reaction Rh(MeCp)* → Rh* + (MeCp)* on Rh(111)
functional: rev-vdW-DF2
remark: DFT didn't follow the whole path
Rh-C bond length in the transition state (breaking bond): 2.07 angstrom
magnitude of the TS imaginary frequency with the slab atoms held fixed: 32 1/cm
net QTAIM charge on the adsorbate in the transition state: -0.07 e
zero-point energy contribution to the forward activation barrier: -0.10 eV